crystal	case	theory	remark	C_Q(¹¹⁵In) [MHz]	EFG asymmetry parameter η
non-crystalline In–Ga–Zn oxide with [In]:[Ga]:[Zn] = 3:2:1	In atom (bonded to 6 O; 2.56 Å from the defect) at interstitial H (charge -1; as a hydroxyl; nearest metals In at 2.6 Å, In at 2.6 Å, Ga at 2.7 Å, In at 2.7 Å and Ga at 3.0 Å)	r2SCAN	such values missed their lab check, which had only other elements; a learned potential made the glass; it may ionize in a larger cell; metals trap two of the electrons, and in HSE06 such forms are almost never as stable as charge +1	-139	0.34